{"compound": "Ra2AsI", "space_group": "R-3m", "system": "(11-20) surface, 7.4 Å film", "method": "HISS", "ionization energy [eV]": 3.20}
{"compound": "tetragonal CuTlS", "space_group": "#129", "system": "two-dimensional (2D) nanosheet, 1 monolayer", "method": "r2SCAN+rVV10", "ionization energy [eV]": 3.38}
{"compound": "monoclinic VAgBaTe3", "space_group": "#11", "system": "(001) surface, 9.5 Å thin film", "method": "HISS", "ionization energy [eV]": 5.47}
{"compound": "monoclinic HgAg2GeSSe3", "space_group": "#8", "system": "(010) surface, 16.6 Å thin film", "method": "r²SCAN", "ionization energy [eV]": 6.01}
{"compound": "Th2S2SeH2", "system": "Ce_Th in a sheet, 12.5% Ce substitution", "method": "r2SCAN+D4", "remark": "doubtful", "ionization energy [eV]": 7.52}
{"compound": "tetragonal TlLiSe2", "space_group": "#122", "system": "(110) surface, 6.3 Å thin film", "method": "WC", "ionization energy [eV]": 5.66}
{"compound": "W2SnS5Te", "space_group": "Cm", "system": "sheet, 2 layers", "method": "rVV10", "remark": "doubtful", "ionization energy [eV]": 5.88}
{"compound": "TiWO5", "space_group": "Cm", "system": "(010) surface, 7.6 Å film", "method": "HSE06", "ionization energy [eV]": 8.03}